r2SCAN gives a Zn atom (bonded to 4 O; 3.77 Å from the defect) at interstitial H (charge +1; as a hydroxyl; nearest metals Ga at 2.4 Å, In at 2.5 Å, In at 2.7 Å, In at 2.9 Å and In at 3.0 Å) in am-InGaZnO4 (remark: not checked against measurements; a learned potential made the glass; without the cell's charged background, about 0.2 eV higher per unit of positive charge; with the core hole its sign may differ) an initial-state chemical shift of the Zn 1s binding energy from its mean in the defect-free film of 0.71 eV and a change in the atom's initial-state Zn 1s binding energy on introducing the defect of 0.27 eV.